First-principles data

Hf4Ta2C3As3 (C2/c) by DFT (r2SCAN) => DOS(E_F) 0.25 per eV per atom
BaCaMg2Ag4 (R-3m) by DFT (r2SCAN) => DOS(E_F) 0.47 per eV per atom
BaRhSb2 (Cmcm) by r2SCAN+rVV10 => DOS(E_F) 0.43 per eV per atom
Ta2NbIr (Ama2) by DFT (r2SCAN) => DOS(E_F) 0.37 per eV per atom